Calculated properties

compound & system & theory & remark & result \\
\hline
clean Pt(111) & reaction BH3 → BH2* + H* (dissociative adsorption), lateral cell area of 1.07 nm² & r2SCAN+rVV10 & not checked against measurements; its electronic state is in doubt & ΔE$_{ads}$ before reaction (negative if bound) -2.63 eV \\
α-cristobalite SiO$_2$(101) surface with a single-silanol density of 4.9 nm⁻² & reaction O-Cu(acac)* + HCOOH → O-Cu(O2CH)* + Hacac (co-reactant's ligand exchange; following O-H* + Cu(acac)2 → O-Cu(acac)* + Hacac; the grafted Cu is bonded to one O of the surface), lateral cell area of 1.63 nm² & r2SCAN+rVV10 & not checked against measurements & ΔE$_{ads}$ before reaction (negative if bound) -1.11 eV; reaction energy from separated reactants to separated products 1.00 eV; energy of the separated products relative to the separated reactants, at the best site found 0.52 eV; reaction energy to the adsorbed product state, referenced to the separated reactants, before desorption -0.18 eV; energy cost of desorbing the gaseous product from the surface 1.18 eV \\
OH-terminated amorphous HfO$_2$ (6.7 OH nm⁻²) & reaction O-Zr(C5H5)(NMe2)2* + H2O → O-Zr(C5H5)(NMe2)(OH)* + HNMe2 (co-reactant's ligand exchange; following O-H* + ZrCp(NMe2)3 → O-Zr(C5H5)(NMe2)2* + HNMe2; the grafted Zr is bonded to one O and one OH of the surface), lateral cell size 1.19 nm² & rev-vdW-DF2//r2SCAN+rVV10 & not checked against measurements; one patch of a glass that a learned potential made & pre-reaction adsorption energy (negative = energetically favorable) -0.77 eV; reaction energy from separated reactants to separated products -0.41 eV; E(separated products) − E(separated reactants) at the best site found -0.89 eV; ΔE$_{rxn}$ from separated reactants to products still adsorbed on the surface -0.52 eV; ΔE for desorption of the volatile product 0.11 eV \\
(100) crystal plane of beta-phase ZrF$_4$, as a surface & ligand transfer F* + TiBr4 → Br* + TiFBr3, which hands Br to a top Zr atom (originally bonded to 6 F), A = 1.54 nm² per surface cell & RPBE//r2SCAN+rVV10 & not checked against measurements & adsorption energy of the reactant in the initial state, negative when bound 0.90 eV; reaction energy from the separated reactants to the separated products 0.20 eV; reaction energy to the adsorbed products, referenced to the separated reactants, excluding desorption 1.10 eV; desorption energy of the gaseous reaction product -0.90 eV \\
hydroxyl-terminated α-Al$_2$O$_3$(0001), 15.3 bridging OH per nm² & reaction O-H* + NiCp2 → O-Ni(C5H5)* + CpH (first ligand exchange), lateral cell area of 1.37 nm² & r2SCAN+rVV10 & not checked against measurements & ΔE$_{ads}$ before reaction (negative if bound) -0.75 eV; reaction energy from separated reactants to separated products 1.20 eV; energy of the separated products relative to the separated reactants, at the best site found 0.23 eV; reaction energy to the adsorbed product state, referenced to the separated reactants, before desorption 0.51 eV; energy cost of desorbing the gaseous product from the surface 0.69 eV \\
H-covered Si(110) with one adatom bound to each topmost Si & etch step (*Si)(*SiH)2SiBr + H2O(g) → (*Si)(*SiH)SiBr(OH) + *SiH2 (H2O breaking the Si-Si chain bond), 1.25 nm² slab model & r2SCAN+rVV10 & not checked against measurements & energy of adsorption before reaction (negative = favourable) -0.19 eV; reaction energy ΔE$_r$ (product relative to isolated reactants) 0.65 eV \\
β-Si3N4(0001) with 6.0 OH and 6.0 NH per nm² & reaction O-H* + ZnEt2 → O-ZnEt* + C2H6 (first ligand exchange), 1.50 nm² cell & HSE06-D3(BJ)//r2SCAN+rVV10 & not checked against measurements & ΔE$_{ads}$ before reaction (negative if bound) -0.62 eV; reaction energy from separated reactants to separated products -1.33 eV; energy of the separated products relative to the separated reactants, at the best site found -1.40 eV; reaction energy to the adsorbed product state, referenced to the separated reactants, before desorption -1.62 eV; energy cost of desorbing the gaseous product from the surface 0.29 eV \\
clean Al(111) & reaction BCl3 → BCl2* + Cl* (dissociative adsorption), lateral cell area of 1.10 nm² & r2SCAN+rVV10 & not checked against measurements & ΔE$_{ads}$ before reaction (negative if bound) -0.51 eV; ΔE$_{rxn}$ from the separated reactants to the product -0.58 eV; energy change from the separated reactants to the product, at the best site located -0.80 eV \\